Simulation summary

[DFT-HSE06] hexagonal YZn3P3 (space group P63/mmc, No. 194): formation energy from the elements = -0.75 eV atom⁻¹